Calculated properties

1. gaseous CFBrI2, name: bromofluorodiiodomethane: binary-encounter-Bethe (BEB) theory on Hartree-Fock orbitals with an ωB97M-V threshold (remark: this method missed its lab check) total electron ionization (EI) cross-section maximum 15.8 Å²
2. gaseous Si(iPr)F3, name: trifluoro(isopropyl)silane: binary-encounter-Bethe (BEB) theory on G0W0 levels//ωB97X-D3(BJ) (remark: this method missed its lab check) total electron ionization (EI) cross-section maximum 13.7 Å²
3. gaseous Ni(OH)(hfac), name: (hexafluoroacetylacetonato)(hydroxo)nickel: binary-encounter-Bethe (BEB) theory on Hartree-Fock orbitals with an ωB97M-V threshold (remark: not checked against measurements; its ionization threshold is unsure) total electron ionization (EI) cross-section maximum 18.6 Å², electron energy at the peak of the ionisation cross section 117 eV
4. gaseous BMe2F, name: fluorodimethylborane: binary-encounter-Bethe (BEB) theory on G0W0 levels//ωB97X-D3(BJ) (remark: this method missed its lab check) total electron ionization (EI) cross-section maximum 8.94 Å²
5. gaseous Cr(acac)3, name: tris(acetylacetonato)chromium: binary-encounter-Bethe (BEB) theory on G0W0 levels//ωB97X-D3(BJ) (remark: not checked against measurements) total electron ionization (EI) cross-section maximum 53.0 Å², electron energy at the peak of the ionisation cross section 80 eV
6. gaseous Se(NH2)(NEt2), name: amido(diethylamido)selenium: binary-encounter-Bethe (BEB) theory on Hartree-Fock orbitals with an ωB97M-V threshold (remark: this method missed its lab check) total electron ionization (EI) cross-section maximum 19.2 Å²
7. gaseous Ge(OEt)3, name: triethoxogermanium: binary-encounter-Bethe (BEB) theory on Hartree-Fock orbitals with an ωB97M-V threshold (remark: this method missed its lab check) total electron ionization (EI) cross-section maximum 22.9 Å²
8. gaseous Co(SiCl3), name: (trichlorosilyl)cobalt: binary-encounter-Bethe (BEB) theory on G0W0 levels//ωB97X-D3(BJ) (remark: not checked against measurements) total electron ionization (EI) cross-section maximum 18.3 Å², electron energy at the peak of the ionisation cross section 70 eV